Computed values

crystal & symmetry & system & method & remark & result \\
\hline
V_O–2F complex near the a-Al2O3/β-Ga2O3(-201) interface & - & β-Ga2O3, d = 1.1 Å from interface 1 & HISS & one site in one model; not checked against measurements & binding energy (positive if bound) relative to 2 free F atoms (charge 0 before and after) 7.59 eV; binding energy (positive if bound) relative to 2 free F atoms (Fermi level at the CBM of β-Ga2O3) 7.59 eV \\
an O vacancy near the interface of amorphous La2O3 on amorphous SiO2 & - & 3.1 Å into the amorphous La2O3 from interface 1, at a site bonded to 4 La & HISS & one site in one model; shallow levels aren't counted; a charge may be bound only by the small cell; a lower structure may be missing & stable charge with the Fermi level at the VBM of amorphous La2O3 2 e; stable charge with the Fermi level at the CBM of amorphous La2O3 -1 e \\
aluminium nitride & - & C–Zn complex (C_{N}–Zn_{Al}), charge -1, spin 1/2, about C3v symmetry, nucleus: N with 4 Al at 1.88 to 1.92 Å, 2.97 Å from the atom with the most spin, mean of 3 alike & r2SCAN on HSE06 geometries & - & quadrupole coupling eQVzz/h of ¹⁴N 0.11 MHz; net spin on the atom (in its Voronoi cell) 0.036 electrons \\
O-vacancy center near the dielectric/semiconductor interface of HfO2/SiO2/s-Si0.5Ge0.5(001) (strained to Si) & - & 0.3 Å into the Si0.5Ge0.5 from interface 1, the upper (001) face of Si0.5Ge0.5 against SiO2, total charge 0, reaction: Si-Si + HF → Si-F + H-Si & RPBE & one path at one site in one model; an end point may not be fully relaxed; more than one step, with one saddle converged; the path dips below its start; not checked against measurements & forward barrier 0.90 eV \\
amorphous In-Zn mixed oxide with a molar In-to-Zn ratio of 1:3 & - & O atom (neighbours Zn at 1.92 Å (which has 4 O), Zn at 1.95 Å (3 O), Zn at 1.98 Å (4 O), Zn at 2.05 Å (4 O); 2.71 Å from the defect) at an O vacancy (charge 0; the missing O was bonded to 1 In and 3 Zn; nearest metals Zn at 1.5 Å, Zn at 1.5 Å, In at 2.1 Å, Zn at 2.5 Å and Zn at 3.0 Å) & r2SCAN ΔSCF & not checked against measurements; a learned potential made the glass; it may ionize in a larger cell & core-level O 1s binding-energy shift (relative to its element's mean in the defect-free film) -0.15 eV \\
(In, W) co-doped rutile TiO2 with 2 In and 1 W on Ti sites in 16 formula units & - & space group P1, lowest-energy configuration sampled, fully relaxed at zero pressure, a ≤ b in the parent rutile frame & PBEsol & not checked against measurements; the rutile cell can't hold a distortion that may lower it & lattice constant a 4.642 Å; lattice constant b 4.655 Å; lattice constant c 2.990 Å; volume per formula unit 32.30 Å³; largest deviation of a cell angle from 90° 0.8 degrees \\
6-layer MoS2 in AbA BcB CaC BcB CaC AbA stacking & - & site letters run upward through the stack, cations lowercase and anions uppercase & r2SCAN+rVV10 & - & lattice constant (fixed at the lone layer's) 3.171 Å; electrostatic potential step (vacuum above minus below) -166.8 mV; out-of-plane 2D polarization (positive upward) -1.477 pC/m \\
a-In–Ga–Zn–O with cation ratio In:Ga:Zn = 3:2:1 & - & In atom (with a share of the trapped electrons; neighbours O at 2.15, 2.25, 2.27, 2.42 and 2.46 Å; nearest metal Ga at 2.98 Å; 1.86 Å from the defect) at an O vacancy (charge 0; the missing O was bonded to 2 In and 1 Ga; nearest metals In at 1.7 Å, In at 1.9 Å, Ga at 2.6 Å, Ga at 3.1 Å and Ga at 3.4 Å) & LAK on r2SCAN geometries & such values missed their lab check, which had only other elements; a learned potential made the glass & quadrupole coupling C_Q of ¹¹⁵In 135 MHz; field-gradient asymmetry η 0.79 \\
gaseous SeOF & - & name: fluorooxoselenium & binary-encounter-Bethe (BEB) theory on G0W0 levels//ωB97X-D3(BJ) & not checked against measurements & electron-impact ionization rate coefficient (Maxwellian electrons, kT = 2 eV) 8.2e-17 m³/s; electron-impact ionization rate coefficient (Maxwellian electrons, kT = 3 eV) 7.7e-16 m³/s; electron-impact ionization rate coefficient (Maxwellian electrons, kT = 5 eV) 5.8e-15 m³/s; electron-impact ionization rate coefficient (Maxwellian electrons, kT = 10 eV) 3.5e-14 m³/s \\
a-In–Ga–Zn–O with cation ratio In:Ga:Zn = 2:3:1 & - & In atom (with a share of the trapped electrons; neighbours O at 2.11, 2.12 and 2.12 Å; nearest metal In at 2.70 Å; 3.25 Å from the defect) at interstitial H (charge -1; as a hydroxyl; nearest metals Ga at 2.4 Å, Ga at 2.5 Å, In at 2.6 Å, Ga at 2.8 Å and In at 3.2 Å) & LAK on r2SCAN geometries & such values missed their lab check, which had only other elements; a learned potential made the glass; the structure isn't a minimum in HSE06; metals trap two of the electrons, and in HSE06 such forms are almost never as stable as charge +1 & quadrupole coupling C_Q of ¹¹⁵In -222 MHz; field-gradient asymmetry η 0.74 \\
Ru(0001)-p(2×2)-O (θ = 1/4, hcp sites) & - & C atom (bonded to H and C, and to 2 Ru of the surface; one of 2 alike) of intact adsorbed C2H2, at a coverage of 0.99/nm² & PBEsol ΔSCF on r2SCAN+rVV10 geometries & - & core-level C 1s binding energy (from the Fermi level, calibrated to one measured line) 283.60 eV \\
amorphous Ga-Zn mixed oxide with a molar Ga-to-Zn ratio of 1:2 & - & O atom (neighbours Ga at 1.83 Å (which has 4 O), Zn at 1.90 Å (3 O), Zn at 2.00 Å (5 O); 2.53 Å from the defect) at an O vacancy (charge +1; the missing O was bonded to 2 Ga and 1 Zn; nearest metals Zn at 1.4 Å, Ga at 2.1 Å, Ga at 2.5 Å, Ga at 2.7 Å and Ga at 3.3 Å) & r2SCAN & a learned potential made the glass; this form is never the stable one in HSE06 & net s spin on the atom (in its PAW sphere) 0.008 electrons; net p spin on the atom (in its PAW sphere) 0.059 electrons \\
4H-SiC & P63mc & Hg on Si's site, 4H polytype, charge 0, spin 1, on the hexagonal site of Si, about Cs symmetry, nucleus: Hg with 4 C at 2.12 to 2.21 Å, part of the defect, 2.21 Å from the atom with the most spin & r2SCAN on HSE06 geometries & the isotropic part lacks core polarization & isotropic ¹⁹⁹Hg hyperfine coupling a -895 MHz; axial ¹⁹⁹Hg hyperfine coupling b (A∥ = a + 2b) -89.3 MHz \\
extra Y atom in PSG with P:Si = 1:8 & - & q = +3, EF = Eg/2 above the VBM, average of the lowest-energy sites of all cells & PBEsol on r2SCAN geometries & not checked against measurements; the glass is a bond-switching model & solution energy (against bulk Y) -0.50 eV; solution energy (against a free Y atom) -5.11 eV \\
B3 aluminum monophosphide & - & Cr incorporated on the Al sublattice (Cr_{Al}), charge state +1, 2 unpaired electrons, free-carrier scattering neglected, defect concentration 1 × 10²⁰ cm⁻³ & PBEsol (partly with r2SCAN force constants) + T-matrix and Boltzmann transport & the same calculation in r2SCAN missed its lab check on dopants that give free carriers; the defect's scattering is probably a little low; leaves out scattering by the defect's spin or reorientation & lattice thermal conductivity at 300 K (with only the defect's force-constant change) 64.8 W/(m K) \\
alpha-quartz silicon(IV) oxide & P3_221 & C–H complex (C_{Si}–H_{i}), total magnetic moment 1 μB for q = 0 and 0 μB for q = -1, metastable configuration at q = -1 & r2SCAN & it has rearranged away from the named sites; one charge is never the lowest (negative U); such values missed their lab check & emission width at 0 K (hole capture at charge -1) 0.76 eV \\